Computed values

V-Ir compound V7Ir [I4/mmm, no. 139], neutral antisite vanadium on the Ir sublattice, V-rich case, periodic cell with 32 atoms | PET-OMat-S (machine-learned potential) | energy of formation: -0.17 eV